Calculated properties

With r2SCAN ΔSCF on r2SCAN+rVV10 geometries, we obtain for a surface Y atom (bonded to 6 O, and to Cl of the adsorbate; 0.9 Å below the adsorbate-free surface's top heavy atom) beside reacted MoO2Cl2 (split into ClMoO2 (on O and Y) and Cl (on Y)) on hydroxylated bixbyite Y2O3(111), with 3.1 bridging OH per nm² (coverage 0.52 per nm²) (remark: its lab check passed, but had no case like this; its calibration, in a metal, may not carry over; other products may be lower; less sure for a transition metal in a compound) a core-level Y 3d5/2 binding energy (from the vacuum level of the adsorbate-free surface, calibrated to one measured line) of 160.48 eV.